Calculated properties

r2SCAN+SOC run on RuNbTa2N4 in Pmm2, No. 25 finished: E_f = -0.80 eV per atom
WC run on AlZn3Cu4 in I4/mmm, No. 139 finished: E_f = -0.22 eV per atom
PET-OMat-S (machine-learned potential) run on Sn2AgCo in P-3m1, No. 164 finished: E_f = -0.01 eV per atom
PET-OMat-S (machine-learned potential) run on Ni2InCa2 in Immm, No. 71 finished: E_f = -0.29 eV per atom
SevenNet-l3i5 (machine-learned potential) run on In4PAsSb2 in P-4m2 finished: E_f = -0.16 eV per atom
r2SCAN run on Nb6PdAu in Pm-3 finished: E_f = -0.15 eV per atom
SOGGA run on Al2Cd3MgCa6 in I4mm, No. 107 finished: E_f = -0.23 eV per atom
HSE06 run on CuAgBaAs2 in I-4m2, No. 119 finished: E_f = -0.57 eV per atom
PBEsol run on Ti3Ta2NbFe3Ru3 in Cmm2 finished: E_f = -0.41 eV per atom
HSE06 run on InPtMg in F-43m, No. 216 (remark: doubtful: it includes the strain energy of another functional's geometry) finished: E_f = -0.69 eV per atom
mBEEF run on LaSeO3F in P-1 finished: E_f = -2.67 eV per atom
PBEsol run on Sr4As2ClBr in P2/m, No. 10 finished: E_f = -1.68 eV per atom
BEEF-vdW run on Zn2Pt2LaSr in P-3m1, No. 164 finished: E_f = -0.83 eV per atom
r2SCAN+D3(BJ)-ATM run on Cs6OTe2 in P-3m1, No. 164 finished: E_f = -1.27 eV per atom
PET-OMAD-S (machine-learned potential) run on Ga3P2As in C222 finished: E_f = -0.37 eV per atom
MS-PBEl run on CaKI2Br in P1, No. 1 finished: E_f = -1.80 eV per atom
PET-OMAD-S (machine-learned potential) run on Ru5Ti in P-62m, No. 189 finished: E_f = -0.13 eV per atom
HSE06 run on Mg2YAu2 in I4/mmm finished: E_f = -0.64 eV per atom
r2SCAN+SOC run on Sc3N2 in P-3m1, No. 164 finished: E_f = -1.77 eV per atom
r2SCAN+SOC run on ZrTi2C3 in Immm, No. 71 finished: E_f = -0.98 eV per atom
r2SCAN run on Nb2GaAlCa2O10 in C2, No. 5 finished: E_f = -3.02 eV per atom
MACE-MPA-0 (machine-learned potential) run on NiAgAl4 in P4/mmm finished: E_f = -0.25 eV per atom
HSE06 run on AlCuPt2 in I4/mmm, No. 139 (remark: doubtful: it includes the strain energy of another functional's geometry) finished: E_f = -0.87 eV per atom
PBEsol run on Zn2SbBr in I-42d, No. 122 finished: E_f = -0.28 eV per atom